DFT-HSE06 predicts that Sn2VTiO8 (Immm) has an average distance between Ti and its 6 nearest neighbours of 1.957 angstrom.